- gallium phosphide (GaP) [F-43m, cubic], pure shear stress on the (111) plane in the [11-2] direction: r²SCAN shortest Ga–P bond length at peak stress among bonds present in the unstrained crystal 2.35 angstrom, length of the longest original Ga–P bond at the stress maximum 2.46 angstrom